DFT results

SrRuO3/t-PbTiO3 (P4mm)/SrRuO3 (001) junction with SrO-terminated electrodes at zero bias (short circuit), 17 cation planes thick, ending in TiO2, cubic perovskite SrRuO3 strained to fit the film, abrupt single-domain model, with Sn in place of all the outermost cations at its top interface, polarized away from the top interface, planes counted from the interface that the polarization points away from
functional: r2SCAN+rVV10
remark: not checked against measurements
DOS at the Fermi level in cation layer 7: 2.5e-06 per eV per cation
DOS at the Fermi level in cation layer 8: 6.5e-07 per eV per cation
DOS at the Fermi level in cation layer 9: 6e-07 per eV per cation
DOS at the Fermi level in cation layer 10: 5.2e-06 per eV per cation
DOS at the Fermi level in cation layer 11: 1.4e-05 per eV per cation
DOS at the Fermi level in cation layer 12: 4.6e-05 per eV per cation

FE HfO2(001) (Pca2_1) between Si-terminated CoSi2(001) plates with no voltage across them, 8 cation planes thick, fluorite-type CoSi2 strained to fit the film, abrupt single-domain model, polarization counted from cubic fluorite, planes counted from the interface that the polarization points away from
functional: r2SCAN+rVV10
remark: not checked against measurements; the electrode is strained by up to 5.6%
DOS at the Fermi level in cation layer 7: 0.0056 per eV per cation
DOS at the Fermi level in cation layer 8: 0.16 per eV per cation